First-principles data

crystal, space group, case, experiment, theory, remark, result
BaAgBi, P-6m2, "(11-20) surface, 12.2 Å film", -, PET-OMat-S (machine-learned potential), -, surface energy per unit area 0.50 J/m²
CoGa2, Cmcm, "(001) surface, 17.2 Å film", -, DFT (r2SCAN), -, computed E_gap 0.00 eV
HfTiNbN3, P3m1, "(11-20) surface, 7.7 Å film", -, DFT (PBEsol), -, surface energy per unit area 2.80 J/m²
AgIn8, I4/mmm, -, -, hybrid DFT (HSE06), doubtful: it includes the strain energy of another functional's geometry, E_f 0.01 eV per atom
D022 VAl3, I4/mmm, "point defect Cr_V, 1 of 9 replaced", -, r2SCAN+rVV10, -, D(E) averaged from about 0.4 eV below to about 0.4 eV above E_F 0.270 states/eV per atom; near-E_F spin polarization 7.13 %; total spin moment per cell 1.174 μ_B; max. atomic spin moment m_s 1.966 μ_B
Sc4Pd5Ag, P4/mmm, -, -, DFT (PBEsol), -, E_f -0.78 eV per atom
Ta2Nb, I4/mmm, "(100) surface, 8.2 Å film", -, r2SCAN+SOC, doubtful: it includes the strain energy of another functional's geometry, surface energy per unit area 2.61 J/m²
Mg3BN3, P4/mmm, "Au substituting for Mg (5-fold site), 1 in 24", -, optB86b-vdW, doubtful, total spin moment per cell 0.334 μ_B; max. atomic spin moment m_s 0.104 μ_B
As4 Ga4 In1 Sb1, Cm, "(010) surface, d_slab = 6.2 Å", -, DFT (PBEsol), -, surface energy per unit area 0.64 J/m²
Co4Ni5, I4/mmm, "(001) surface, 5.2 Å film", -, hybrid DFT (HSE06), "doubtful: the run may have ended in a false, metastable or unconverged electronic or spin state", total magnetic moment per atom 1.41 μB/atom
Ag-In-Sn compound AgInSn, F-43m, "(110) surface, d_slab = 9.3 Å", -, WC, doubtful, WF 4.09 eV
VW3C4, Fmm2, -, -, DFT (r2SCAN), -, volume 10.2 Å3/atom
beta-Nb2C, -, "(10-10) surface, d_slab = 6.2 Å", -, DFT (PBEsol), -, WF 3.68 eV
wolframite-type FeWO4, -, -, -, DFT (r2SCAN), -, total magnetic moment per atom 0.67 μB/atom
PuRu3C (plutonium ruthenium carbide), Pm-3m, "point defect Hf_Pu, doped with 25% hafnium", -, hybrid DFT (HSE06), -, D(E) averaged from about 0.4 eV below to about 0.4 eV above E_F 0.290 states/eV per atom; near-E_F spin polarization 10.63 %; total spin moment per cell 12.1 μ_B; max. atomic spin moment m_s 4.188 μ_B
Au-Cu-Ga compound Au4CuGa, Cmmm, "(010) surface, d_slab = 5.4 Å", -, hybrid DFT (HSE06), -, D(E) averaged from about 0.2 eV below to about 0.2 eV above E_F 0.250 states/eV per atom
Ta4TiVO12 (tantalum titanium vanadium oxide), Cm, -, -, hybrid DFT (HSE06), -, computed E_gap 0.00 eV
BaRh2Ge2, I4/mmm, "(101) surface, 11.8 Å film", -, DFT-LDA, -, WF 4.36 eV
Ti-Pt-In-Bi compound Ti2Pt2InBi, Fdd2, "point defect Ag_Pt, 1 of 8 replaced", -, DFT (r2SCAN), -, total spin moment per cell 1 μ_B; max. atomic spin moment m_s 0.821 μ_B
Fe-Co-Pt-Ni compound Fe3Co3Pt2Ni2, P4mm, "(110) surface, d_slab = 5.9 Å", -, hybrid DFT (HSE06), -, D(E) averaged from about 0.2 eV below to about 0.2 eV above E_F 0.219 states/eV per atom; near-E_F spin polarization -29.13 %; max. atomic spin moment m_s 3.350 μ_B
HfZrVS6 (hafnium zirconium vanadium sulfide), R3, "point defect v_Hf^{0}, supercell of 36 atoms", -, r2SCAN+D3(BJ), -, total spin moment per cell 0.000 μ_B; max. atomic spin moment m_s 0.000 μ_B
B11 TiAg, P4/nmm, "(101) surface, d_slab = 10.8 Å", -, hybrid DFT (HSE06), -, computed E_gap 0.00 eV
Cd2HgZnS4, I-4, "neutral S interstitial, 32-atom cell, from the pure elements", -, hybrid DFT (HSE06), doubtful: it includes the strain energy of another functional's geometry, formation energy E_f 1.76 eV
ZrTiSn, P-62m, "(10-10) surface, 6.4 Å film", -, DFT (PBEsol), -, surface energy per unit area 2.12 J/m²
Sc3InAl4N8 (scandium indium aluminum nitride), Cm, "point defect Sn_Al (site 4 of 4), 1 of 8 replaced", -, DFT (r2SCAN), -, computed maximum bandgap in the neighbourhood of the Fermi energy 1.741 eV; computed E_LUMO − E_HOMO 0.000 eV
Sr2CuO3 (strontium copper oxide), Immm, "point defect Si_Cu, 1 of 5 replaced", -, optPBE-vdW, -, D(E) averaged from about 0.4 eV below to about 0.4 eV above E_F 0.145 states/eV per atom
alpha-cristobalite SiO2, -, "point defect Fe_Si, doped with 25% iron", -, LAK, -, total spin moment per cell 4 μ_B; max. atomic spin moment m_s 3.360 μ_B
C40 VSi2, P6222, "(11-20) surface, 9.8 Å film", VSi2 (P6222): work function 3.2 eV (298 K), DFT (r2SCAN), -, WF 4.34 eV
Mg2HfZn3, P4/mmm, -, -, DFT (PBEsol), -, volume 17.1 Å3/atom
Bi2InSbTe6, Imm2, -, -, DFT (PBEsol), without LO-TO splitting, maximum zone-center phonon frequency (no LO-TO splitting) 128 1/cm
Zr-Co-Al-Sn compound Zr3CoAl3Sn2, P-62m, "(10-10) surface, d_slab = 18.1 Å", -, DFT (r2SCAN), -, total magnetic moment per atom 0.11 μB/atom
InGa3AlSb5 (indium gallium aluminum antimonide), Cm, "(010) surface, d_slab = 4.4 Å", -, r2SCAN+D3(BJ), -, E_vac − E_VBM 5.10 eV